Computed values

When the (100) surface of Ti2In5 in P4/mbm (14.9 Å film) is calculated with LDA, the DOS within ~0.2 eV of EF is 0.901 states/eV per atom.
When Cu substituting for Rh (13-fold site) in MoRh3Al2 in P4/mmm (1 in 12) is calculated with HSE06, the substitution energy E_sub is 1.81 eV.
When the (11-20) surface of CaMgAu4In2 in R-3m (9.5 Å film) is calculated with HSE06, the DOS within ~0.2 eV of EF is 0.294 states/eV per atom.
When the (010) surface of WMo in Amm2 (6.7 Å film) is calculated with PBEsol (remark: doubtful), the DOS within ~0.2 eV of EF is 1.023 states/eV per atom.
When neutral Co on the Si site (Co_Si) (site 2 of 3) in tetragonal Co2WSi3 in No. 115 (24-atom cell, from the pure elements) is calculated with MACE-MPA-0 (machine-learned potential), the formation enthalpy is 1.10 eV.
We ran LDA on the neutral H interstitial (H_i) in hexagonal CaF2 in No. 189 (27-atom cell, F-rich) (remark: doubtful: it includes the strain energy of another functional's geometry) and found that its formation enthalpy is 2.72 eV.
We ran PBEsol on rhombohedral KMgZn3Bi3 in No. 160 and found that its volume per atom is 28.7 Å3/atom.
When Pd8AuZn2 in C2/m is calculated with PET-OMat-S (machine-learned potential), the formation enthalpy is -0.27 eV/atom.
We ran WC on Pt2Te in P63/mmc and found that its DOS within ~0.4 eV of EF is 0.472 states/eV per atom.
We ran PET-OMat-S (machine-learned potential) on an As-for-Mo substitution (As_Mo) (site 1 of 2) in trigonal MoN in No. 159 (1 in 24) and found that its substitution energy E_sub is 4.27 eV.
When trigonal Y3Pt2AuZn3 in No. 157 is calculated with r2SCAN, the lattice constant a is 7.319 Å and the lattice parameter c is 3.838 Å.
When the (100) surface plane of tetragonal Ga5As3Sb2 in No. 119 (6.2 Å film) is calculated with HSE06, the ⟨dNN⟩ is 2.502 Å, the vertical distance between the film's topmost and bottommost nuclei is 4.843 Å and the shortest interatomic distance is 2.453 Å.
When a Mo-for-Mn substitution (Mo_Mn) in tetragonal MnFeCo2Ni4 in No. 115 (1 in 4) is calculated with r2SCAN+rVV10, the substitution energy E_sub is 0.84 eV.
We ran PBEsol on an I-for-Cl substitution (I_Cl) in rhombohedral RbNbCl6 in No. 166 (1 in 24) and found that its ⟨dNN⟩ at the dopant site is 2.655 Å and its relative variation of the volume per atom is 14.22 %.
We ran HSE06 on the (100) surface plane of orthorhombic RbAgO2 in No. 63 (9.3 Å film) and found that its valence band maximum below the vacuum level is 4.81 eV.
When a neutral Sr vacancy in SrNiSi in P4/nmm (24-atom cell, from the pure elements) is calculated with HSE06 (remark: doubtful: it includes the strain energy of another functional's geometry), the formation enthalpy is 2.58 eV.
When a film with its surfaces parallel to the (100) planes of ZrAu2 (about 7 Å thick) is calculated with PBEsol, the E_vac − EF is 4.15 eV.
When a F-for-O substitution (F_O) in hexagonal FrYO2 in No. 194 (1 in 16) is calculated with PBEsol (remark: doubtful: the cell isn't fully relaxed), the substitution energy E_sub is 0.16 eV.
When the (100) surface of Ti4Al in Imma (4.4 Å film) is calculated with PBEsol, the calculated energy gap is 0.00 eV.
When Se substituting for S in 3R β-CuCNS in R3m (1 in 8) is calculated with r2SCAN+D3(BJ), the substitution energy E_sub is 0.69 eV.
When a Zr-for-Ti substitution (Zr_Ti) (14-fold site) in orthorhombic Ti3SiC in No. 63 (1 in 18) is calculated with PET-OMat-S (machine-learned potential), the substitution energy E_sub is 0.28 eV.
When trigonal Ba2Rh in No. 164 is calculated with r2SCAN, the DOS within ~0.4 eV of EF is 0.612 states/eV per atom.
When monoclinic AgNCS in No. 11 is calculated with vdW-DF2 (remark: doubtful), the hole effective mass (harmonic mean over directions) is 0.953 mₑ.
When the (10-10) surface plane of trigonal SrAu2AgZn2 in No. 164 (15.4 Å film) is calculated with PET-MAD-S 1.6 (machine-learned potential), the specific surface energy is 1.04 J m⁻².
When an atomically thin sheet of monoclinic Sn2S3Te in No. 12 (2 layers) is calculated with r2SCAN+D3(BJ), the calculated direct band gap is 0.900 eV.
When the (101) surface plane of tetragonal La2Hf2O5Se2 in No. 139 (12.0 Å film) is calculated with PBEsol, the specific surface energy is 0.94 J m⁻².
When neutral Se on the Te site (Se_Te) (next to 1 Cd and 3 Hg) in monoclinic Cd2Hg3Se2Te3 in No. 8 (30-atom cell, from the pure elements) is calculated with PET-OMat-S (machine-learned potential), the formation enthalpy is -0.15 eV.
When H3SeBr in R3m is calculated with r2SCAN+D3(BJ) (remark: doubtful: it relaxed to a cell whose proportions differ from the given one's by over 8%), the G_VRH is 8.12 GPa, the E_Hill is 21.16 GPa, the elastic constant C11 is 40.21 GPa, the elastic constant C12 is 16.59 GPa, the elastic constant C13 is 13.08 GPa and the elastic constant C33 is 15.85 GPa.
We ran r2SCAN on an Y-for-La substitution (Y_La) (site 2 of 3) in hexagonal La7Rh3 in No. 186 (1 in 28) and found that its lattice constant a is 10.09 Å, its lattice parameter c is 6.603 Å, its average distance from the dopant site to its 2 nearest neighbors is 2.956 Å and its relative variation of the volume per atom is -0.473 %.
We ran optB88-vdW on the (110) surface of RuRh2Pd in P4/mmm (7.6 Å film) and found that its E_vac − EF is 5.05 eV.
We ran r2SCAN on the (10-10) surface of Sc3As2S in P-3m1 (13.1 Å film) and found that its E_vac − EF is 3.90 eV.
When the (100) surface plane of monoclinic CsRb4F5 in No. 12 (11.6 Å film) is calculated with r2SCAN, the specific surface energy is 0.48 J m⁻².